Simulation summary

Q: What does PET-MAD-S 1.6+D3(BJ) (machine-learned potential) give for potassium hexafluoroarsenate(V) (KAsF<sub>6</sub>) (space group R-3, no. 148)?
A: The E<sub>f</sub> is -2.69 eV atom⁻¹.

Task: estimate the PET-MAD-S 1.6 (machine-learned potential) result for TeSe<sub>2</sub> (space group C2, no. 5) (remark: doubtful: it relaxed to a cell whose proportions differ from the given one's by over 8%).
Answer: atomic volume 31.1 Å³ per atom